Computed values

WC run on VCrH [Cm], +1.5% equibiaxial strain in (001) finished: density of states N(E) averaged over approximately E_F ± 0.2 eV = 0.610 states/eV per atom, mean magnitude of the group velocity on the Fermi surface = 2.907 10⁵ m/s
DFT-PBE run on Ti2Ni [Fd-3m], at 6 GPa (remark: doubtful: the average over energy may be far from the value at the Fermi level itself, and can even change the other way) finished: density of states N(E) averaged over approximately E_F ± 0.4 eV = 1.426 states/eV per atom